vacancy-compensated ZrO2:La (space group P42/nmc, 12.5 at.% La on a cation basis, 3.12% of O sites empty, dopants successively filling neighboring cation planes ⊥ b of the polar phase), Zr28La4O62 supercell, cell shape and volume relaxed to zero stress by DFT-LDA (remark: the same calculation in r2SCAN+rVV10 missed its lab check; the tetragonal cell is distorted, and is tetragonal only on average) => ΔE relative to the polar Pca2_1 phase -45.1 meV per formula unit
Al at the Σ19 (116)[1-10] symmetric tilt grain boundary in bcc Mo, solute swapped for a Mo atom 1.9 Å from the plane of the boundary, one per 0.61 nm² of boundary area by r2SCAN meta-GGA (remark: this method missed its lab check) => ΔE_seg (bulk Mo substitutional reference, negative = exothermic segregation) -0.11 eV
single W atom on defective monolayer h-BN (divacancy, free-standing) by rev-vdW-DF2 on r2SCAN+rVV10 geometries (remark: not checked against measurements; assumes that the spin changes freely; leaving the opening costs more) => energy barrier for passing through the monolayer from the landing site 0.89 eV
Si_Al substitutional defect at the NiAl(110)/Ru(0001) coincidence-lattice interface, A = 0.93 nm² per solute, coincidence lattice of 8:15 surface meshes, azimuthal rotation 30°, Ru strained by -0.2% and -2.2% by r2SCAN meta-GGA (remark: this method missed its lab check; an idealized interface, with no sites tried inside the Ru; the conductor would break within itself first) => change in ideal work of separation per segregant atom, Rice-Wang thermodynamic model, segregant on the NiAl fracture surface (negative if embrittling) -0.05 eV, change in interfacial work of separation ΔW_sep per area, solute on the NiAl side after fracture -0.01 J/m^2
3-atom Mg cluster on H-passivated Si(111) with one H per surface Si atom, minimum-energy configuration found, non-reacted with the surface by rev-vdW-DF2 (remark: the same calculation in r2SCAN+rVV10 missed its lab check) => energy released per atom when isolated adatoms aggregate into the cluster (positive if exothermic) 0.16 eV, single-atom removal energy, referenced to an isolated adatom on the surface 0.38 eV, E/atom above the bulk metal 1.07 eV, average binding energy per atom of the supported cluster, free-atom reference (positive = bound) 0.31 eV
pristine Ru(0001), reaction TiCl4 → TiCl3* + Cl* at a full inhibitor layer of bis(dimethylamino)dimethylsilane (bound by SiMe2(NMe2)2 → SiC6H17N2* + ½ H2; 1.9 per nm²), 1.57 nm² slab cell, gas phase at 10 Pa by transition-state theory on optB88-vdW//r2SCAN+rVV10 (remark: not checked against measurements; from a constrained structure, not a true saddle; the adsorbed precursor is ionized, so this holds only at about one per cell; the inhibitors move aside, over an unknown barrier; the product can fall back, so it assumes a further step that takes 1 s; the rate leaves out the wait in a deeper state, so may be far too fast; the top may be a constrained point on the way into the layer; with estimated vibrations) => log10 of the site-normalized net reaction rate in s⁻¹ at 150 °C, with competing channels neglected 4.3, log10 of the site-normalized net reaction rate in s⁻¹ at 250 °C, with competing channels neglected 2.3, log10 of the site-normalized net reaction rate in s⁻¹ at 350 °C, with competing channels neglected -0.1
single water molecule incorporated molecularly or as two hydroxyl groups in melt-quenched amorphous InGaZnO4 (270 K/ps), at a site beside a void where it rests at charge 0 as two hydroxyls, with O bonded to Ga at 1.88 Å, In at 2.14 Å, and O bonded to Ga at 1.90 Å, In at 2.24 Å, Fermi level at the conduction band minimum, against water vapour by HISS (remark: a learned potential made the glass; not checked against measurements, and a related check on crystals missed; without dispersion; one site in one model; includes a lasting rearrangement of the glass) => formation energy of the defect in the 0 charge state -1.32 eV
isolated slab of 9 cation layers cleaved from bulk Fm-3m fluorite CeO2 parallel to (110), no adsorbates by r2SCAN+rVV10 (remark: not checked against measurements; the k-mesh can miss a band edge) => EA (bulk band edge, mean of both faces) 3.32 eV
gaseous LaBr, name: lanthanum monobromide by ωB97M-V//ωB97X-D3(BJ) (remark: a ground state's spin is unsure; spin-contaminated) => ground state multiplicity M 1
the gas-phase dissociation IrH2F2 → IrH2F + F by PBE0-D3(BJ)//ωB97X-D3(BJ) (remark: not checked against measurements) => bond dissociation energy D_0 4.14 eV
Ir(111) + 1.0 F nm⁻² (terrace), etch step *IrF + *F → IrF2(g) (the Ir is an adatom, and takes F from the terrace), cell area 1.02 nm² by r2SCAN+rVV10 (remark: not checked against measurements; a structure isn't fully relaxed) => E_a 0.54 eV, reverse barrier from the adsorbed products 0.17 eV
gaseous OsBr⁻, anion of: osmium monobromide by ωB97M-V//ωB97X-D3(BJ) => ground state multiplicity M 5
gaseous NF, name: nitrogen monofluoride by ωB97M-V//ωB97X-D3(BJ) => N 2p weight in the excess-electron MO of the relaxed anion 90 %, F 2p weight in the excess-electron MO of the relaxed anion 8 %, root-mean-square orbital radius r_rms of the excess electron (relaxed anion) 1.2 Å
oxygen vacancy (V_O) close to the interface between amorphous Al2O3 and amorphous InGa3Zn2O8, 6.5 Å from interface 2 in a-InGa3Zn2O8, coordinated by 1 Ga, 2 In and 1 Zn by HSE06 hybrid DFT (remark: one site in one model) => total spin magnetic moment (q = 0) 0.00 μ_B, d_min(Ga-Zn) across the vacancy, q = 0 2.56 Å
gas-phase reaction BPh3 → BPh2 + Ph by PBE0-D3(BJ) (remark: not checked against measurements) => enthalpy of bond dissociation at 298 K 474.3 kJ mol⁻¹, molar reaction entropy Δ_rS_m at 298 K and 1 bar 217 J/(mol K)
silanol-terminated SiO2 (α-cristobalite, (101) face) with 4.9 single ≡Si–OH sites per nm², C atom (in C8H21HfO4; bonded to 2 H, O and C; C-O 1.45 Å, C-C 1.51 Å) of reacted Hf(OEt)4 (turned into C8H21HfO4 (with H from the slab, on O)), at a coverage of 0.61/nm² by r2SCAN ΔSCF on r2SCAN+rVV10 geometries (remark: its lab check passed, but had no case like this; other products may be lower) => C 1s BE (vs. E_vac of the adsorbate-free surface, one-point calibration to experiment) 292.14 eV
Ge(001)-(2×1), bare except at the reaction site, reaction SiH2Cl* → SiH2* + Cl* (decomposition of an adsorbed fragment; the group's Cl moves to a surface Ge atom that is bonded to its site, and its Si atom bonds to a surface Ge atom that is bonded to its site) at neighbouring atoms of two dimers in one row (Ge-SiH2Cl and Ge-Cl), surface supercell of 2.56 nm² by transition-state theory on rev-vdW-DF2//r2SCAN+rVV10 (remark: r2SCAN+rVV10 missed its lab check on barriers) => log10 of the rate constant in s⁻¹ at 300 °C 7.2, log10 of the rate constant in s⁻¹ at 400 °C 8.0, log10 of the rate constant in s⁻¹ at 500 °C 8.6
alpha-aluminum oxide, zirconium replacing aluminum, global-minimum configuration found for each charge state by HSE06 hybrid DFT (remark: not checked against measurements) => relaxation volume for q = -1, E_F at the VBM 14.5 Å^3, relaxation volume for q = -1, E_F at the CBM 6.3 Å^3
the gas-phase dissociative ionization e⁻ + SiCl(NMe2)3 → SiCl(NMe2)2⁺ + NMe2 + 2 e⁻ by PBE0-D3(BJ)//ωB97X-D3(BJ) (remark: not checked against measurements) => thermochemical onset at 0 K 9.84 eV
gas-phase reaction SiCl3OCH(CH2N(CH3)2)(CH3) → SiCl3OCH(CH2NCH3)(CH3) + CH3 by ωB97M(2)//PBE0-D3(BJ) (remark: not checked against measurements) => ΔH_r(T = 298 K) 328.0 kJ mol⁻¹
single Pd atom on defective monolayer h-BN (divacancy, free-standing) by rev-vdW-DF2 on r2SCAN+rVV10 geometries (remark: not checked against measurements; leaving the opening costs more) => energy barrier for passing through the monolayer from the landing site 0.80 eV
pristine MgO (100) facet, surface Mg atom (bonded to 5 O, and to Cl of the adsorbate; 0.2 Å above the adsorbate-free surface's top heavy atom) beside reacted HCl (split into Cl (on Mg) and H (on O)), at a coverage of 0.71/nm² by PBEsol ΔSCF on r2SCAN+rVV10 geometries (remark: its lab check passed, but had no case like this; other products may be lower) => Mg 2p3/2 CLS relative to the substrate component 0.69 eV
MoO2Cl2 on the TiN(111) surface with a full monolayer of O substituting for the next N layer, associative (non-dissociative) adsorption at 1.08 nm⁻² by vdW-DF2 (remark: an idealized termination; a bond of the surface opens) => shortest bond length between an O atom of the adsorbate and an Ti atom of the surface 1.88 Å
single interstitial Al atom in a-Zn2SiO4, charge q = +3, E_F − E_VBM = E_g/2, mean of the per-cell minimum-energy sites by r2SCAN meta-GGA (remark: not checked against measurements; a learned potential made the glass) => solution energy referenced to bulk Al -5.28 eV, solution energy with a gas-phase Al atom as reference -8.87 eV
perovskite polymorph of BaZrO3, (110) film at +2% biaxial strain, space group Ibam, pseudocubic axes a ≤ b by DFT-LDA (remark: the same calculation in r2SCAN+rVV10 missed its lab check; r2SCAN+rVV10 missed a lab check of how strain shifts anatase's soft mode) => frequency of the soft mode polarized along a 88 cm⁻¹, soft phonon frequency for polarization along b 88 cm⁻¹, polar soft-mode frequency ω_SM along c 105 cm⁻¹, a-axis soft-mode contribution normalized to the a-axis ionic dielectric constant 0.35, soft-mode share of the b-axis lattice permittivity 0.36, soft-mode fraction of the ionic dielectric constant along c 0.62
cubic diamond (carbon), substitutional oxygen atom, q = -2, without phonon-carrier scattering by PBEsol (partly with r2SCAN force constants) + T-matrix and Boltzmann transport (remark: the same calculation in r2SCAN missed its lab check on dopants that give free carriers; from a small supercell, whose images affect the defect strongly) => defect density threshold for 10% suppression of κ_ph at T = 300 K 1.9e+18 cm^-3, defect density threshold for 50% suppression of κ_ph at T = 300 K 2.6e+19 cm^-3
Ge (Fd-3m) substitutionally doped with 1.4×10²¹ cm⁻³ Pb (3.12 at.%), neutral dopants in a periodic supercell, undoped r2SCAN lattice parameters, without SOC, CBM taken at L by LAK on r2SCAN geometries (remark: not checked against measurements) => zone-folding-corrected conduction-band group velocity relative to the undoped band's, at the Fermi level that one electron per dopant would give 1.01, spectral weight of the unfolded conduction band at the hypothetical E_F for n = N_dopant 96 %, lead admixture in the conduction band at the level reached if each dopant gave one electron 3.4 %, replaced-atom character of the undoped conduction band at the energy corresponding to a filling of one electron per dopant 3.1 %
amorphous InGaZnO_x (In/Ga/Zn molar ratio 1/3/6), Zn atom (neighbours O at 1.93, 2.04 and 2.08 Å; H at 1.82 Å; nearest metal Zn at 2.84 Å; 1.69 Å from the defect) at an O vacancy holding one H (charge 0; as H on metal; the missing O was bonded to 1 In, 1 Ga and 2 Zn; nearest metals Zn at 1.7 Å, Zn at 1.9 Å, Ga at 2.2 Å, In at 2.3 Å and Zn at 2.8 Å) by LAK on r2SCAN geometries (remark: not checked against measurements; a learned potential made the glass; it may ionize in a larger cell; the isotropic part lacks core polarization; this form is never the stable one in HSE06) => contact hyperfine coupling to the Zn-67 nucleus 141 MHz, zinc-67 principal hyperfine parameter A of smallest magnitude 132 MHz, zinc-67 principal hyperfine parameter A of intermediate magnitude 137 MHz, ⁶⁷Zn hyperfine tensor eigenvalue of greatest magnitude 153 MHz
reaction Al(EtCp)(CH3)2* → Al(CH3)2* + (EtCp)* on Al-terminated RuAl(100) by optB88-vdW//rev-vdW-DF2 (remark: the same calculation in rev-vdW-DF2 missed its lab check) => energy barrier for the surface reaction from the adsorbed initial state 0.42 eV, apparent activation energy relative to the gas-phase reactant -1.41 eV
Si(110), with one H on each top Si atom versus amorphous SiO2 with 4.1 OH per nm², initial uptake of B2H6 with no inhibitor, p_precursor = 10 Pa by transition-state theory on ωB97M-V//r2SCAN+rVV10 (no better than guessing on published processes) (remark: r2SCAN+rVV10 missed its lab check on sticking probabilities; first steps on ideal surfaces, not a film's selectivity; one patch of a glass that a learned potential made; the slab has a lower form; this approach missed its lab check on selectivity; uptake on H-terminated Si(110) may be too low) => log10 of the uptake rate on H-terminated Si(110) over that on SiO2 (400 °C) -8.3, log10 of the uptake rate on H-terminated Si(110) over that on SiO2 (500 °C) -7.1, log10 of the uptake rate on H-terminated Si(110) over that on SiO2 (600 °C) -6.2
gaseous HBr, name: hydrogen bromide by PBE0-D3(BJ)//ωB97X-D3(BJ) => IP_vert 11.52 eV
initially bare Ag(100), after adsorbing 18.1 Cl per nm², removal of one surface atom as AgCl(g), 1.33 nm² cell by rev-vdW-DF2//r2SCAN+rVV10 (remark: not checked against measurements; a rebuilt layer, which a real surface needn't reach; an upper bound) => removal energy of the most easily removed site found, with surface species providing any ligands 2.52 eV